Calculated properties

## Ga2Al2Sb3As (space group Fmm2)
DFT-PBE results
mean atomic volume: 28.4 Å³/atom